Calculated properties

r2SCAN+D3(BJ) run on Mo1 S3 Ta1 Te1 [P3m1], (0001)-plane biaxial strain: +2% (remark: doubtful: two programs disagree under rVV10) finished: density of states within about 0.2 eV of the Fermi energy = 0.234 states/eV per atom
GGA-PBEsol run on Bi3 Br2 I1 Sr6 [C2/m], (001)-plane biaxial strain: +1.5% finished: strain-induced change in total energy = 2.213 meV atom⁻¹, avg. in-plane stress (+ = tension) = 0.623 GPa
r²SCAN run on alpha-quartz SiO2, (0001)-plane biaxial strain: -2% finished: a-axis length = 4.821 angstrom, c = 5.444 angstrom, density ρ = 2.731 g/cm3, average nearest-neighbour interatomic distance = 1.611 angstrom, minimum first-shell distance around O = 1.611 angstrom, first-shell O bond distance (max.) = 1.616 angstrom; vs measured: unstrained SiO2 (quartz, P3121): a = 4.91, c = 5.394 Å; unstrained SiO2 (α-quartz, P3121): density 2.6 g/cm³ (single crystal)
HSE run on Ge3 Pb3 Si2 [Pmm2] finished: calculated Eg = 0.00 eV
GGA-PBEsol run on Cd1 Cu2 Se2 Sn1 Te2 [Fmm2] finished: density of states within about 0.2 eV of the Fermi energy = 0.083 states/eV per atom, polycrystalline shear modulus in the Voigt-Reuss-Hill approximation = 20.01 GPa, Hill-averaged Young's modulus = 53.65 GPa, polycrystalline Poisson's ratio ν (Hill average) = 0.341, vL (polycrystal) = 3.712 km s⁻¹, transverse sound velocity vt of the polycrystalline aggregate = 1.825 km s⁻¹
r2SCAN+rVV10 run on Br4 Cr1 Rb2 [I4/mmm] (remark: doubtful: it includes the strain energy of another functional's geometry) finished: formation enthalpy = -1.77 eV atom⁻¹
HSE run on NiAgAl [Cmcm], on the lattice of NiCuAl finished: calculated Eg = 0.00 eV
GGA-PBEsol run on Cd1 Pb2 S2 Se1 [C2/c] (remark: doubtful: it relaxed to a cell whose proportions differ from the given one's by over 8%) finished: average volume per atom = 24.6 Å³/atom